Calculated properties

Formula  Space group  System  Method  Remark  Result
clean Cu(111)  -  RuO4 adsorbed on a full inhibitor layer of butanethiol (bound by BuSH → C4H9S* + ½ H2; 6.1 per nm²), less one molecule per cell,, A = 1.48 nm², P = 10 Pa  transition-state theory on rev-vdW-DF2//r2SCAN+rVV10  not checked against measurements; its electronic state is in doubt; with estimated vibrations  log10(θ) at adsorption-desorption equilibrium for the intact molecule, 250 °C, reactions ignored 0.0
the reaction CH3CC* → CH2CC* + H* on Co/Si-terminated CoSi(100)  -  -  optB88-vdW//rev-vdW-DF2  not checked against measurements  surface reaction energy ΔE, each adsorbate in its own cell 0.71 eV
N replacing O near the amorphous SiO$_2$/amorphous InGaZnO$_4$ interface (structural model 2)  -  1.8 angstroms inside the SiO$_2$ (amorphous) from interface 1  TASK  one site in one model; one charge is only metastable; includes a wider rearrangement of the stack; the same calculation in HSE06 missed its lab check  +3/+2 trap level above the valence band edge of amorphous InGaZnO$_4$ -1.18 eV
α-quartz SiO2  P3221  Cd on Si's site, in its lowest form at each charge  HSEsol  a doubtful state; depends on the cell's size; not checked against measurements  lowest principal elastic dipole moment at charge 0 (positive sign: defect expands the lattice) -18.6 eV; intermediate eigenvalue of the elastic dipole tensor in charge state 0 (positive for lattice expansion) 1.4 eV; largest principal value of the elastic dipole tensor in charge state 0 (positive for lattice expansion) 15.9 eV